Simulation summary

| formula | space group | system | functional | remark | result | expt. |
|---|---|---|---|---|---|---|
| Sn2Ge3S5 | Immm | - | PBEsol | - | theoretical band gap 0.00 eV | - |
| TaAu3 | Pmmn, no. 59 | - | SevenNet-0 (machine-learned potential) | - | shear modulus (Hill average) 15.74 GPa; Young's modulus (Hill average) 45.88 GPa; Poisson's ratio (Hill average) 0.457; longitudinal speed of sound in a polycrystal 3.313 km/s; transverse speed of sound in a polycrystal 0.933 km/s; elastic Debye temperature 121.5 K | - |
| BaCoSeSO8 | Cm, no. 8 | ↑↑ spin arrangement | BEEF-vdW | - | net moment 0.25 μB per atom | - |
| Sc4BiTe3 | Pmmm | - | PBEsol | - | volume 24.9 Å³ per atom | - |
| K4NiPtSe4 | Cm, no. 8 | - | HSE06 | - | theoretical band gap 2.11 eV | - |
| HNiOF | R3m, no. 160 | AFM ↑↑↓↓ | MGGAC | - | net moment 0.00 μB per atom | - |
| Ru3Ga | Fm-3m, no. 225 | - | LAK | - | density of states within about 0.2 eV of the Fermi level 0.722 states/eV per atom; mean Fermi velocity 2.963 10⁵ m/s; spin polarisation near the Fermi level 71.58 %; largest spin moment on one atom 1.902 μB | - |
| Sr2Ag2ZrSe4S | Cm, no. 8 | - | HSE06 | - | theoretical band gap 0.97 eV | - |
| La2Y2PtCu3 | Cm, no. 8 | - | HSE06 | - | theoretical band gap 0.00 eV | - |
| monoclinic ZrO2 | P21/c | - | LDA | doubtful: it includes the strain energy of another functional's geometry | energy of formation -3.85 eV per atom | formation enthalpy = -1097.5 kJ/mol (α, 298 K) |
| Pd3Co2 | Cmmm, no. 65 | spin spiral, turn angle 120° | PBEsol | - | density of states within about 0.4 eV of the Fermi level 1.653 states/eV per atom; largest spin moment on one atom 1.693 μB; energy relative to the parallel start 264.0 meV per Co atom | - |
| ZrCu2Sn | P6_3/mmc, no. 194 | - | MACE-MPA-0 (machine-learned potential) | - | volume 17.0 Å³ per atom | - |
| ordered Ti0.8Zr0.2Se2 | P-3m1, no. 164 | - | r2SCAN+rVV10 | - | density of states within about 0.4 eV of the Fermi level 0.289 states/eV per atom | - |
| Mn3Ni2Cu | P3m1, no. 156 | - | PBEsol | - | volume 10.5 Å³ per atom | - |
| CsMg4SbP2 | P4/mmm, no. 123 | - | r2SCAN | - | mean electron mass 0.35 electron masses | - |
| Li2NbO3 | Immm | - | MACE-MPA-0 (machine-learned potential) | - | energy of formation -2.44 eV per atom | - |
| Zn4Sb2S | I4/mmm | - | r2SCAN+SOC | - | volume 22.4 Å³ per atom | - |
| MgSc2SiN4 | I-42m, no. 121 | - | SevenNet-0 (machine-learned potential) | - | shear modulus (Hill average) 57.98 GPa; Young's modulus (Hill average) 154.6 GPa; elastic constant C11 210.4 GPa; elastic constant C12 117.6 GPa; elastic constant C13 134.6 GPa; elastic constant C33 196.7 GPa | - |
| Mn5Fe2Pd7 | P4/mmm, no. 123 | constrained to the Mn5Fe2Ni7 lattice | PBEsol | - | density of states within about 0.4 eV of the Fermi level 0.924 states/eV per atom; spin polarisation near the Fermi level -36.35 %; largest spin moment on one atom 3.532 μB | - |
| Ta7Rh6 | R-3m | - | MACE-MPA-0 (machine-learned potential) | - | energy of formation -0.38 eV per atom | - |
| ZnAl2GeN4 | Pm, no. 6 | - | MACE-MPA-0+D3(BJ) (machine-learned potential) | - | volume 11.2 Å³ per atom | - |
| Ir3Pd5 | Cmmm, no. 65 | - | r2SCAN | - | density of states within about 0.2 eV of the Fermi level 1.229 states/eV per atom; energy relative to the P4/mmm structure -3.28 meV/atom | - |
| ZnAl2S2TeSe | P1, no. 1 | - | r2SCAN | - | hole mass (harmonic mean over directions) 1.001 m_e; median energy of the optical transitions 6.157 eV | - |
| Hf2TaSe4Te2 | C2/m, no. 12 | shear strain of +0.75% between the [010] and [001] directions | rev-vdW-DF2 | - | theoretical band gap 0.00 eV | - |